## DMAC on Si(110) with every top-layer Si atom capped by one H, molecular adsorption, coverage 0.80 nm⁻²
HSE06-D3//r2SCAN+rVV10 results
remark: not checked against measurements
binding energy relative to ½ (Me2AlCl)2 in the gas phase (negative = more stable than the free molecule): 0.09 eV

## AlCl₃ on mixed F/NH-terminated β-Si₃N₄(0001), 6.0 F and 6.0 NH per nm², molecular adsorption, coverage 0.67 nm⁻²
HSE06-D3//r2SCAN+rVV10 results
remark: not checked against measurements
adsorption energy referenced to half a gas-phase Al₂Cl₆ molecule: -0.43 eV